LaCrS3 (Pnma), P substituting for S (next to 2 Cr), 1 in 24
functional: r2SCAN+rVV10
net spin magnetization integrated over the cell: 23 Bohr magnetons
max. atomic spin moment m_s: 2.881 Bohr magnetons

U2OsAl3 (P63/mmc)
functional: GGA-PBEsol
DOS near E_F (about ±0.4 eV): 1.647 states/eV per atom
spin polarization ratio near the Fermi energy: 40.83 %
max. atomic spin moment m_s: 1.844 Bohr magnetons

HfMn2P2 (I4/mmm)
functional: DFT-LDA
remark: without LO-TO splitting
ω_max(Γ): 471 cm⁻¹

Mn3Ni5Pt2 (110) surface (Pmmm), slab thickness = 4.2 Å
functional: r²SCAN
mean nearest-neighbour (NN) spacing: 2.474 Å
film thickness t from the outermost nuclear positions: 2.336 Å
min. internuclear distance: 2.425 Å

BaO3Sn2 (001) surface (Imma), slab thickness = 15.4 Å
functional: DFT-LDA
electron affinity χ: 3.52 eV

GeIn2MnO6 (R3), neutral vacant indium site (site 2 of 2), supercell size: 40 atoms, reference: pure elements
functional: GGA-PBEsol
formation energy: 2.52 eV

LiPoO2Br (P21/m), (010) surface, 8.2 Å film
functional: mBEEF
electron affinity χ: 3.87 eV

Ta2MoMn (P4/mmm), (110) surface, 8.8 Å film
functional: MACE-MPA-0 (machine-learned potential)
surface energy σ: 2.60 J/m²

Pb2SeSnTe2 (P3m1)
functional: GGA-PBEsol
stiffness matrix element C33: 69.11 GPa
stiffness matrix element C44: 47.43 GPa
ν_H: 0.249
polycrystalline longitudinal sound velocity: 3.337 km/s
aggregate shear-wave velocity V_S: 1.929 km/s
Debye temperature from elastic constants: 203.2 K

CGeSi6 (Cmm2)
functional: PET-MAD-S 1.6 (machine-learned potential)
average volume per atom: 18.8 Å^3/atom

Ga4InP2Sb3 (R3m)
functional: DFT-LDA
DOS near E_F (about ±0.2 eV): 0.038 states/eV per atom

IrAsTe (Pca21), (010) surface, 18.5 Å film
functional: rev-vdW-DF2
electron affinity χ: 4.67 eV

B1 NpSe (110) surface, slab thickness = 10.1 Å
functional: r²SCAN
remark: doubtful: the cell isn't fully relaxed
workfunction: 2.79 eV

Ag2SrZn (R-3m), neutral carbon at an interstitial site, 32-atom supercell
functional: HISS
DOS near E_F (about ±0.4 eV): 0.385 states/eV per atom

Ba2Cl2PTl (P-6m2)
functional: GGA-PBEsol
calculated band gap: 0.61 eV

CdZr (110) surface (P4/nmm), slab thickness = 8.7 Å
functional: HSE
workfunction: 3.62 eV